Computed values

[DFT (PBE)] SnGeCO (P3m1, #156): heat of formation = 0.1 eV per atom
[PET-OMAD-S+D3(BJ) (machine-learned potential)] Al2TeSe, sheet: heat of formation = -0.3 eV per atom
[DFT (PBE)] Pt3Cd3Ga2 (Pmm2, #25): heat of formation = -0.3 eV per atom
[MACE-MPA-0 (machine-learned potential)] Fe2Ni (C2/m, #12): heat of formation = 0.0 eV per atom
[MACE-MPA-0+D3(BJ) (machine-learned potential)] cubic perovskite strontium hafnate: heat of formation = -3.6 eV per atom [experiment: SrHfO3 (monoclinic): formation enthalpy = -1827 kJ/mol]
[PBE+U] Mn3Fe4AgO12 (C2/m): heat of formation = -1.6 eV per atom
[DFT (PBE)] ordered Sn0.3125Si0.6875 (Pm, #6): heat of formation = 0.2 eV per atom
[rSCAN] SrAl2ZrO6 (I-42m, #121): heat of formation = -3.3 eV per atom
[DFT (PBE)] GeTaCSn (Pmm2, #25): heat of formation = 0.5 eV per atom
[DFT-LDA] NbMoS2Se2 (P3m1, #156) (remark: doubtful: it includes the strain energy of another functional's geometry): heat of formation = -1.0 eV per atom
[DFT (PBEsol)] Sr2TiRuO6 (I4/m, #87): heat of formation = -2.6 eV per atom
[PBE+D4] Hg2Ga2SSe3 (P3m1) (remark: doubtful: it includes the strain energy of another functional's geometry): heat of formation = -0.2 eV per atom
[DFT (PBEsol)] RuCo3PtSi10 (Imm2, #44): heat of formation = -0.5 eV per atom
[r²SCAN+D3(BJ)] Cs4TiGeCl12 (R-3m, #166): heat of formation = -2.0 eV per atom
[PET-OMat-S (machine-learned potential)] Ga2AlSbAs2 (Cm): heat of formation = -0.3 eV per atom
[MACE-MPA-0 (machine-learned potential)] Hf2ZrSiO8 (Amm2, #38): heat of formation = -3.2 eV per atom